DFT results

1. free-standing ZrO2 slab (parent phase: polar orthorhombic Pca21, orientation: (001), cation layers: 8), polar axis ∥ c, H2O adsorbed on both sides (2 per side per 27 Å² cell), the positive side losing 1 H⁺ per cell to the negative side: r2SCAN on r2SCAN+rVV10 geometries (remark: not checked against measurements; rough, as the bare film leaves this phase) energy change from the bare film (per cell, taking up H2O, negative if favorable) -5.777 eV
2. free-standing Hf0.5Zr0.5O2 slab (parent phase: polar orthorhombic Pca21, orientation: (011), cation layers: 8), polar along c, Hf and Zr ordered in alternate layers, positive face with 2 adsorbed H2O minus 1 H⁺, negative face with 2 adsorbed H2O plus 1 H⁺, all per 37 Å²: PBEsol on r2SCAN+rVV10 geometries (remark: not checked against measurements; rough, as the bare film leaves this phase) energy change from the bare film (per cell, taking up H2O, negative if favorable) -4.896 eV
3. free-standing HfO2 slab (parent phase: polar orthorhombic Pca21, orientation: (001), cation layers: 2), polarized along c, with OH⁻ and H⁺ bound to the positive and negative surfaces respectively, each at a coverage of 1 per 26 Å²: r2SCAN+rVV10 (remark: not checked against measurements; rough, as the bare film leaves this phase) energy change from the bare film (per pair of charges put on the faces, taking up H2O, negative if favorable) -0.903 eV